Calculated properties

Task: estimate the transition-state theory on optB88-vdW//r2SCAN+rVV10 (no better than guessing on published processes) result for the initial uptake of TaCl5 after the inhibitor aniline (100 Pa; a full layer wherever it stays) on clean tungsten (110) versus OH-terminated amorphous SiO2 (4.1 OH/nm²) (at 10 Pa precursor) (remark: r2SCAN+rVV10 missed its lab check on sticking probabilities; first steps on ideal surfaces, not a film's selectivity; one patch of a glass that a learned potential made; the slab has a lower form; this approach missed its lab check on selectivity; uptake on W(110) may be too high).
Answer: log10 of the uptake rate on W(110) over that on SiO2 (250 °C) 0.0, log10 of the uptake rate on W(110) over that on SiO2 (400 °C) 0.1 and log10 of the uptake rate on W(110) over that on SiO2 (550 °C) 0.2